DFT results

Calculations on the (110) Al$_2$ZnSc$_3$ surface (space group P4/mmm) (9.3-Å-thick slab) with HSE06 (remark: doubtful: the cells may differ in a second way, such as a distortion that only some of them made, so their differences needn't come from the stated change) yield a workfunction of 3.76 eV.